Calculated properties

rev-vdW-DF2 run on α-cristobalite SiO2(101) with 4.9 single silanols per nm², band of the Hf-Cl stretch of Cl bonded to Hf (one mode per cell) at the reacting site after the step Zn-O-H* + HfCl4 → Zn-O-HfCl3* + HCl (earlier: ZnMe2 binds at O-H and loses Me as CH4, then H2O replaces the grafted group's Me with OH, releasing CH4), 1.6 nm² cell (remark: such values missed their lab check in r2SCAN+rVV10; the product may have lower forms; less sure, as it couples to atoms that were held) finished: harmonic wavenumber = 339 cm-1